First-principles data

When the Cu2ZrS3(001) surface (C2/m) (19.2 Å thin film) is calculated with HSE, the average nearest-neighbor distance ⟨dNN⟩ is 2.317 Å, the slab thickness d between the centres of the outermost atoms is 18.47 Å and the minimum nearest-neighbour distance is 2.242 Å.
When a sheet of PbFAt (P4/nmm) (2L) is calculated with r2SCAN+rVV10, the average nearest-neighbor distance ⟨dNN⟩ is 2.848 Å, the distance between the outermost atomic planes is 15.75 Å and the average interlayer spacing is 9.455 Å.